{"compound": "sapphire (Al₂O₃)", "system": "Sn atom occupying an Al lattice site, q = +1", "method": "DFT-r2SCAN", "on-site spring constant k_min of tin in the most compliant direction [eV/Å²]": 31.5, "on-site force constant of Sn along the intermediate principal axis [eV/Å²]": 38.8, "Sn self-force constant along the stiffest principal axis [eV/Å²]": 38.8}
{"compound": "4H-SiC", "space_group": "P6₃mc", "system": "Sn atom occupying a C lattice site, 4H, hexagonal C site, charge state +1, 1 unpaired electron", "method": "DFT-PBEsol", "remark": "rough, as its electronic state depends on the k-points; sensitive to a small gap between the defect's levels", "on-site spring constant k_min of tin in the most compliant direction [eV/Å²]": 18.0, "on-site force constant of Sn along the intermediate principal axis [eV/Å²]": 22.8, "Sn self-force constant along the stiffest principal axis [eV/Å²]": 24.3}
{"compound": "ZB GaAs", "system": "Sn atom occupying an As lattice site, q = -1", "method": "DFT-r2SCAN", "isotropic on-site force constant of Sn [eV/Å²]": 12.5}
{"compound": "B1 MgO", "system": "Sn atom occupying a Mg lattice site, charge state q = 0", "method": "DFT-HSE06", "isotropic on-site force constant of Sn [eV/Å²]": 13.6}